Simulation summary

r2SCAN+D3(BJ) predicts that Zr3SeS [Cmcm] has a maximum phonon frequency at Γ (simulation cell) of 293.8 1/cm and a ΔH_mix relative to Zr3Se2 (I4/mmm) and Zr3S2 (I4/mmm) of 16.41 meV/atom.
MACE-MPA-0 (machine-learned potential) gives Ag4InGaO8 [I-4] a maximum phonon frequency at Γ (simulation cell) of 532.7 1/cm.
GGA-PBEsol gives TaNbCo2Ge2 [P-4m2] a maximum phonon frequency at Γ (simulation cell) of 316.7 1/cm and a ΔH_mix relative to NbCoGe (F-43m) and TaCoGe (F-43m) of -0.408 meV/atom.
HSE predicts that Sr3PN [Cm] has a maximum phonon frequency at Γ (simulation cell) of 383.2 1/cm.
r²SCAN predicts that SrPdH4 [Immm] has a maximum phonon frequency at Γ (simulation cell) of 1962 1/cm.
GGA-PBEsol gives Ca3SrTaNbO9 [P3m1] a maximum phonon frequency at Γ (simulation cell) of 877.7 1/cm.
HSE predicts that Li2CuRh3S6 [R-3] has a maximum phonon frequency at Γ (simulation cell) of 365.9 1/cm.
r²SCAN predicts that In3NPAs [Cm] has a maximum phonon frequency at Γ (simulation cell) of 511.4 1/cm.
HSE predicts that Zn3TaVO8 [Cmc21] has a maximum phonon frequency at Γ (simulation cell) of 906.2 1/cm and a ΔH_mix relative to Zn3V2O8 (Cmce) and Zn3Ta2O8 (Cmce) of -1.877 meV/atom.
PBEsol+D3 gives Cs2BaSrCl6 [P4/m] a maximum phonon frequency at Γ (simulation cell) of 238.0 1/cm.
PET-OMAD-S+D3(BJ) (machine-learned potential) predicts that LuScS2Cl2 [Pmm2] has a maximum phonon frequency at Γ (simulation cell) of 332.0 1/cm.
MACE-MPA-0+D3(BJ) (machine-learned potential) gives Al8C2S7O [Cm] a maximum phonon frequency at Γ (simulation cell) of 725.9 1/cm.
GGA-PBEsol predicts that L12 Pd3Sn [Pm-3m] has a maximum phonon frequency at Γ (simulation cell) of 215.4 1/cm.
GGA-PBEsol predicts that Zr8AgAuGa2 [P422] (remark: doubtful: the k-mesh, or the interpolation on it, may be too coarse) has a maximum phonon frequency at Γ (simulation cell) of 246.5 1/cm.
GGA-PBEsol predicts that RuCoGa2 [C2/m] has a maximum phonon frequency at Γ (simulation cell) of 290.7 1/cm.
PET-MAD-S 1.6 (machine-learned potential) predicts that HfRhCuSi2 [F222] has a maximum phonon frequency at Γ (simulation cell) of 534.2 1/cm.